r2SCAN gives Ag$_{4}$Al$_{9}$Ba (space group I4/mcm, #140) an ε$_{2}$ at 0.5 eV excluding the intraband (Drude) term of 131, an ε$_{2}$ at 0.75 eV excluding the intraband (Drude) term of 87, an ε$_{2}$ at 1 eV excluding the intraband (Drude) term of 59, an ε$_{2}$ at 1.25 eV excluding the intraband (Drude) term of 40, an ε$_{2}$ at 1.5 eV excluding the intraband (Drude) term of 32 and an ε$_{2}$ at 2 eV excluding the intraband (Drude) term of 24. r2SCAN gives NbSc$_{2}$ (space group C2/m, #12) an ε$_{2}$ at 3 eV excluding the intraband (Drude) term of 15 and an ε$_{2}$ at 5 eV excluding the intraband (Drude) term of 6.5. r2SCAN gives Rh5Ga2Ge (space group Pbam) an ε$_{2}$ at 0.5 eV excluding the intraband (Drude) term of 61, an ε$_{2}$ at 0.75 eV excluding the intraband (Drude) term of 64, an ε$_{2}$ at 1 eV excluding the intraband (Drude) term of 44, an ε$_{2}$ at 1.25 eV excluding the intraband (Drude) term of 37, an ε$_{2}$ at 1.5 eV excluding the intraband (Drude) term of 34 and an ε$_{2}$ at 2 eV excluding the intraband (Drude) term of 32. r2SCAN gives Co$_{3}$Sc$_{2}$Ti (space group Cmmm, #65) an ε$_{2}$ at 3 eV excluding the intraband (Drude) term of 18 and an ε$_{2}$ at 5 eV excluding the intraband (Drude) term of 9.4. r2SCAN predicts that AgAu6In (space group Amm2) has an ε$_{2}$ at 0.5 eV excluding the intraband (Drude) term of 106, an ε$_{2}$ at 0.75 eV excluding the intraband (Drude) term of 33, an ε$_{2}$ at 1 eV excluding the intraband (Drude) term of 15, an ε$_{2}$ at 1.25 eV excluding the intraband (Drude) term of 7.6, an ε$_{2}$ at 1.5 eV excluding the intraband (Drude) term of 5.6 and an ε$_{2}$ at 2 eV excluding the intraband (Drude) term of 6.9. r2SCAN predicts that NP$_{3}$Se$_{3}$Y$_{8}$ (space group R-3m, #166) has an ε$_{2}$ at 0.5 eV excluding the intraband (Drude) term of 35, an ε$_{2}$ at 0.75 eV excluding the intraband (Drude) term of 11, an ε$_{2}$ at 1 eV excluding the intraband (Drude) term of 9.0, an ε$_{2}$ at 1.25 eV excluding the intraband (Drude) term of 10, an ε$_{2}$ at 1.5 eV excluding the intraband (Drude) term of 7.3 and an ε$_{2}$ at 2 eV excluding the intraband (Drude) term of 4.9. r2SCAN predicts that TiVW (space group P4/nmm) has an ε$_{2}$ at 3 eV excluding the intraband (Drude) term of 18 and an ε$_{2}$ at 5 eV excluding the intraband (Drude) term of 16. r2SCAN predicts that As$_{3}$Ca$_{4}$La$_{2}$O$_{2}$ (space group I4/mmm, #139) has an ε$_{2}$ at 0.5 eV excluding the intraband (Drude) term of 0.44, an ε$_{2}$ at 0.75 eV excluding the intraband (Drude) term of 3.4, an ε$_{2}$ at 1 eV excluding the intraband (Drude) term of 1.4, an ε$_{2}$ at 1.25 eV excluding the intraband (Drude) term of 0.66, an ε$_{2}$ at 1.5 eV excluding the intraband (Drude) term of 0.54 and an ε$_{2}$ at 2 eV excluding the intraband (Drude) term of 1.7.